Simulation summary

wurtzite AlN in P63mc, B on N's site, charge -2 by HSE06 => B–Al interatomic distance (3 closest Al neighbours) 1.91 angstrom, spring constant along the B–Al axis for each of the 3 nearest Al atoms 15.4 eV/Å², separation between boron and its 4th closest neighboring aluminum atom 1.97 angstrom, B–Al stretching force constant for the 4th nearest Al atom 11.6 eV/Å²